Calculated properties

crystal & space group & system & method & remark & result & experimental value \\
\hline
Ta$_{6}$AlSiC$_{4}$ & #187 & - & PET-OMAD-S (machine-learned potential) & - & K$_{0}$ 222 GPa & - \\
GeSi3C3Sn & P3m1 & +0.8% uniaxial strain along [11-20] & PET-OMat-S (machine-learned potential) & - & volume 14 Å³ per atom & - \\
InAlN$_{2}$ & #156 & under an applied pressure of 20 GPa & PBEsol & doubtful & average high-frequency dielectric constant 5.893; zero-frequency electronic refractive index (directional average) 2.428 & - \\
SnSi$_{5}$C$_{3}$Ge$_{3}$ & #156 & - & optB88-vdW & doubtful: it includes the strain energy of another functional's geometry & ΔH$_{f}$ 0.2 eV per atom & - \\
CaAl$_{2}$SnO$_{6}$ & #155 & under an applied pressure of 15 GPa & vdW-DF-cx & - & m$_{e}$* 0.34 mₑ & - \\
GeSiO$_{4}$ & #20 & +1% [001] uniaxial strain & PBEsol & - & hole conductivity effective mass (directional harmonic mean) 2.569 mₑ; strain energy E$_{s}$ 0.076 meV/atom; uniaxial stress (tension positive) 0.415 GPa & - \\
Ga$_{2}$AsSb & #25 & +1% equibiaxial strain in (001) & CHGNet 0.3.0 (machine-learned potential) & - & strain energy E$_{s}$ 0.483 meV/atom; mean in-plane normal stress in the tension-positive convention 0.281 GPa & - \\
SiWO$_{5}$ & #107 & - & CHGNet 0.3.0 (machine-learned potential) & - & volume 15 Å³ per atom & - \\
SiGe & #119 & - & AM05 & - & N(E) within ~0.2 eV of E$_{F}$ 0.362 states/eV per atom & - \\
Cs4PCl & P-6m2 & - & optB86b-vdW & - & hole conductivity effective mass (directional harmonic mean) 1.688 mₑ & - \\
2H-chromium diselenide & - & +1% equibiaxial strain in (0001) & r2SCAN+rVV10 & - & strain energy E$_{s}$ 2.454 meV/atom; mean in-plane normal stress in the tension-positive convention 2.077 GPa & - \\
GdNiSi$_{3}$ & #10 & - & PBE+U & - & unit cell dimension a 3.965 Å; unit-cell parameter b 3.985 Å; c-axis lattice parameter 10.73 Å; ∠(a, c) of the conventional cell 100.6 deg & - \\
CaMgPI & #160 & - & PBE+D3(BJ) & - & m$_{e}$* 0.48 mₑ & - \\
tantalum pentoxide & #65 & - & HSE06@PBE & - & computed E$_{g}$ 4.0 eV & Ta2O5 (phase not stated): band gap = 4.0 eV (n-type) \\
GeSi$_{5}$ & #38 & - & PBE & - & volume 21 Å³ per atom & - \\
Al$_{6}$Se$_{5}$S & #8 & - & PBE+D3(BJ) & - & crystal density 3.393 g/cm3; mean nearest-neighbour distance 2.417 Å; unit cell dimension a 16.33 Å; unit-cell parameter b 3.703 Å; c-axis lattice parameter 11.78 Å; ∠(a, c) of the conventional cell 126.0 deg & - \\
MoCrB$_{4}$ & #191 & - & PBEsol & - & net magnetization 0.0 μB per atom & - \\
Li2BeSiO4 & C2221 & -1% biaxial strain in the (001) plane & PBE0@PBE & - & computed minimum direct band gap 8.441 eV & - \\
hexagonal boron nitride & - & +3% equibiaxial strain in (0001) & WC & - & computed E$_{g}$ 3.2 eV & unstrained BN (hexagonal, P63/mmc): band gap = 6.4 eV (approximate) \\
LiGaCl4 & C2/m & +3% uniaxial strain along [010], other dimensions held & HSE06@PBE & - & computed E$_{g}$ 4.4 eV & - \\
L10 AuCu & #123 & -0.5% equibiaxial strain in (001) & r²SCAN & - & lowest optical phonon frequency at Γ (imaginary shown as negative) 134.1 cm⁻¹ & - \\
Nb3Co3SnGeSi2 & Pm & - & rev-vdW-DF2 & - & volume 16 Å³ per atom & - \\
GaAlNP & #8 & - & PBE & doubtful: the gap is so narrow that the bands may be crossed or inverted & computed E$_{g}$ 0.1 eV & - \\
Zn$_{3}$PbO$_{4}$ & #160 & - & rev-vdW-DF2 & - & crystal density 7.118 g/cm3; mean nearest-neighbour distance 2.044 Å; unit cell dimension a 3.335 Å; c-axis lattice parameter 33.94 Å; average distance from the Zn site to its first coordination shell 2.011 Å & - \\